According to Boltzmann transport at a constant relaxation time (r²SCAN's bands fitted to HSE06's, with spin-orbit coupling), antiperovskite Ba3SnO [Pm-3m] has an n-type PF_max (300 K, τ = 10 fs) of 7.0 μW/(cm K²), a doping-optimised n-type power factor along the most favourable axis at room temperature for a 10 fs scattering time of 7.0 μW/(cm K²), a (S²σ)_max for hole doping (CRTA, τ = 10 fs, T = 300 K) of 5.8 μW/(cm K²), a doping-optimized p-type power factor along the most favorable axis at room temperature for a 10 fs scattering time of 5.8 μW/(cm K²), a Seebeck coefficient α (no doping, 300 K) of -1 uV/K and a conductivity effective mass at an electron concentration of 10²⁰ cm⁻³ and 300 K of 0.28 m₀.
According to Boltzmann transport at a constant relaxation time (r²SCAN's bands fitted to HSE06's, with spin-orbit coupling), ordered HfTe0.75Se1.25 [R3m] has an n-type PF_max (300 K, τ = 10 fs) of 4.0 μW/(cm K²), a doping-optimised n-type power factor along the most favourable axis at room temperature for a 10 fs scattering time of 4.4 μW/(cm K²), a (S²σ)_max for hole doping (CRTA, τ = 10 fs, T = 300 K) of 1.9 μW/(cm K²), a doping-optimized p-type power factor along the most favorable axis at room temperature for a 10 fs scattering time of 2.2 μW/(cm K²), a Seebeck coefficient α (no doping, 300 K) of 2 uV/K and a conductivity effective mass at an electron concentration of 10²⁰ cm⁻³ and 300 K of 0.38 m₀.